## coincidence interface of Cu(111) with Ta-terminated WC-type TaN(0001), 4:3 coincidence cell, rotation angle 30°, TaN strained by -0.6% and -0.6%
r²SCAN results
remark: an idealized interface
shortest Cu-N distance across the interface: 3.84 Å
shortest Cu-Ta distance across the interface: 2.54 Å